We ran r²SCAN+SOC on the (110) surface of ZrAg2In (Fm-3m) (9.5 Å film) and found that its D(E) averaged from about 0.2 eV below to about 0.2 eV above EF is 0.629 states/eV per atom.
We ran WC on AgCu2Al4 (I4mm) and found that its D(E) averaged from about 0.2 eV below to about 0.2 eV above EF is 0.335 states/eV per atom.
When the (110) ordered Ta₀.₅Nb₀.₅Mo surface (P4/mmm) (9.0 Å thick film) is calculated with HSEsol+SOC, the D(E) averaged from about 0.2 eV below to about 0.2 eV above EF is 0.675 states/eV per atom.
When the (100) V₅Au surface (Cmmm) (4.4 Å thick film) is calculated with DFT-PBEsol, the D(E) averaged from about 0.2 eV below to about 0.2 eV above EF is 1.309 states/eV per atom.
When the (100) BaPt₄Si₄ surface (I4/m) (8.4 Å thick film) is calculated with r²SCAN+SOC, the D(E) averaged from about 0.2 eV below to about 0.2 eV above EF is 0.328 states/eV per atom.
We ran BEEF-vdW on the (0001) surface of Ir2CoAl4 (R-3m) (19.9 Å film) and found that its D(E) averaged from about 0.2 eV below to about 0.2 eV above EF is 0.536 states/eV per atom.
When LaAlSi₂ (P-3m1) is calculated with HISS+SOC, the D(E) averaged from about 0.2 eV below to about 0.2 eV above EF is 0.232 states/eV per atom.
When the (010) surface of CoPdNi3 (Cm) (7.6 Å film) is calculated with DFT-PBEsol, the D(E) averaged from about 0.2 eV below to about 0.2 eV above EF is 1.385 states/eV per atom, the spin polarization around the Fermi energy is -80.94 % and the largest local magnetic moment (spin contribution) is 2.032 Bohr magnetons.
When the (101) BaCu₂P₂ surface (I4/mmm) (11.3 Å thick film) is calculated with r²SCAN+SOC, the D(E) averaged from about 0.2 eV below to about 0.2 eV above EF is 0.535 states/eV per atom.
When the (10-10) Co₃Ni surface (P6₃/mmc) (8.5 Å thick film) is calculated with hybrid DFT (HSE06) (remark: doubtful: the cells may be in different spin or electronic states, so their differences needn't come from the stated change), the D(E) averaged from about 0.2 eV below to about 0.2 eV above EF is 0.315 states/eV per atom, the spin polarization around the Fermi energy is -30.55 % and the largest local magnetic moment (spin contribution) is 2.082 Bohr magnetons.
We ran r²SCAN+SOC on the (10-10) Sc₂ZrN₃ surface (P-3m1) (5.5 Å thick film) and found that its D(E) averaged from about 0.2 eV below to about 0.2 eV above EF is 0.252 states/eV per atom.
When the (10-10) surface of GdOs2 (P63/mmc) (4.6 Å film) is calculated with DFT (r2SCAN), the D(E) averaged from about 0.2 eV below to about 0.2 eV above EF is 1.111 states/eV per atom, the spin polarization around the Fermi energy is -2.90 % and the largest local magnetic moment (spin contribution) is 7.204 Bohr magnetons.